Crystal; Symmetry; Method; ΔEf [eV/atom]
monoclinic As5Te7At; No. 8; r²SCAN+rVV10; -0.01
monoclinic Mo6ZrCs8O24; No. 12; DFT (r2SCAN); -2.39
tetragonal Ir3Hf2Mg; No. 123; DFT (r2SCAN); -0.89
tetragonal Al2Au2Tb; No. 129; DFT (r2SCAN); -0.79
PbYb2Se4; Pnma; r²SCAN+rVV10; -1.51
trigonal Pu3TeBr7; No. 156; r²SCAN+rVV10; -1.78
rhombohedral ZnRh3La2; No. 166; DFT (r2SCAN); -0.74
monoclinic TlCu2O10Se2; No. 12; DFT (r2SCAN); -0.55
triclinic In4Bi3S10; No. 2; DFT (r2SCAN); -0.61
monoclinic PtMnSb6; No. 12; r²SCAN+rVV10; -0.20
orthorhombic NiCoFeTi; No. 47; DFT (r2SCAN); -0.24
monoclinic Tl3Na2KI6; No. 12; r²SCAN+rVV10; -1.11